Task: estimate the r2SCAN result for kilchoanite (tricalcium disilicate).
Answer: Froehlich coupling parameter of the electron polaron 2.66, electron-polaron binding energy Eb 170 meV, e⁻ polaron eff. mass 0.90 m0 and mean LO phonon frequency ωLO 61 meV